1. cubic CuNi$_7$ in Fm-3m: DFT (r2SCAN) magnetization M 0.58 Bohr magnetons per atom
2. rhombohedral V$_3$TiLa$_2$Na$_2$O$_{12}$ in R32: DFT (r2SCAN) volume 11.1 Å³ per atom
3. monoclinic VCu$_3$S$_3$ in P2: r2SCAN+rVV10 formation energy -0.58 eV atom⁻¹
4. orthorhombic SnTl$_2$S$_3$ in Pnma: r2SCAN+rVV10 bulk modulus B$_0$ 28 GPa
5. orthorhombic WMg$_3$N$_4$ in Pmn2$_1$: AFQMC on cohesion (with the RPA's size correction) AFQMC cohesive energy 5.14 eV atom⁻¹, ratio of the correlation contribution to the total cohesive energy 47 %
6. orthorhombic MnLi$_{12}$O$_7$ in Pnma: r2SCAN+U calculated energy gap 2.68 eV
7. FePb2Sb in C2/m: r2SCAN+rVV10 (remark: the magnetic order is undecided) largest local moment 2.95 μB, saturation magnetization 0.29 T, abs((N_↑ − N_↓)/(N_↑ + N_↓)) at E$_F$ 22 %
8. orthorhombic CaB$_2$H$_8$ in C222: DFT (r2SCAN) magnetization M 0.00 Bohr magnetons per atom